Calculated properties

Crystal & System & Theory & Remark & Binding energy to the surface (negative if bound) [eV] \\
\hline
BMe3 adsorbed on amorphous SiO2 with 4.1 OH per nm² & molecularly adsorbed at 0.69 per nm² & HSE06-D3//r²SCAN+rVV10 & the same calculation in r2SCAN+rVV10 missed its lab check; one small patch, and a learned potential made the glass; the surface is metastable, as it has a lower form & -0.63 \\